Calculated properties

| Formula | Space group | Theory | Result |
|---|---|---|---|
| tetragonal Al₂Rh₄FeHg | #123 | HSE06 | elastic constant C13 155.4 GPa; elastic constant C33 291.6 GPa; elastic constant C44 104.1 GPa; largest atomic spin magnetic moment 3.719 μ_B; Poisson's ratio νH in the Hill approximation 0.307; aggregate compressional wave velocity VP 5.510 km s⁻¹ |
| rhombohedral In₂MgSiO₆ | #148 | PBEsol | elastic constant C13 58.68 GPa; elastic constant C33 270.4 GPa; elastic constant C44 79.45 GPa; Poisson's ratio νH in the Hill approximation 0.248; aggregate compressional wave velocity VP 6.725 km s⁻¹; polycrystalline transverse sound velocity 3.894 km s⁻¹ |
| KHBr2 | R-3m | PBEsol | elastic constant C13 9.20 GPa; elastic constant C33 20.23 GPa; elastic constant C44 1.16 GPa; Poisson's ratio νH in the Hill approximation 0.427; aggregate compressional wave velocity VP 2.292 km s⁻¹; polycrystalline transverse sound velocity 0.818 km s⁻¹ |
| tetragonal YbSbO₄ | #141 | PBEsol | elastic constant C13 99.96 GPa; elastic constant C33 310.3 GPa; elastic constant C44 57.24 GPa; Poisson's ratio νH in the Hill approximation 0.348; aggregate compressional wave velocity VP 5.405 km s⁻¹; polycrystalline transverse sound velocity 2.609 km s⁻¹ |
| trigonal TlAg₂KSe₂ | #164 | r2SCAN | elastic constant C13 19.13 GPa; elastic constant C33 33.84 GPa; elastic constant C44 14.76 GPa; Poisson's ratio νH in the Hill approximation 0.294; aggregate compressional wave velocity VP 2.982 km s⁻¹; polycrystalline transverse sound velocity 1.612 km s⁻¹ |
| tetragonal Ba₂AsH | #129 | r2SCAN | elastic constant C13 14.46 GPa; elastic constant C33 92.14 GPa; elastic constant C44 13.68 GPa; Poisson's ratio νH in the Hill approximation 0.276; aggregate compressional wave velocity VP 3.449 km s⁻¹; polycrystalline transverse sound velocity 1.919 km s⁻¹ |
| tetragonal TaPbNO₂ | #123 | r2SCAN | elastic constant C13 121.0 GPa; elastic constant C33 406.1 GPa; elastic constant C44 106.1 GPa; Poisson's ratio νH in the Hill approximation 0.269; aggregate compressional wave velocity VP 5.904 km s⁻¹; polycrystalline transverse sound velocity 3.320 km s⁻¹ |
| rhombohedral Ga₄Ir₂Mn | #166 | r2SCAN | elastic constant C13 93.81 GPa; elastic constant C33 272.9 GPa; elastic constant C44 47.55 GPa; largest atomic spin magnetic moment 3.713 μ_B; Poisson's ratio νH in the Hill approximation 0.344; aggregate compressional wave velocity VP 4.622 km s⁻¹ |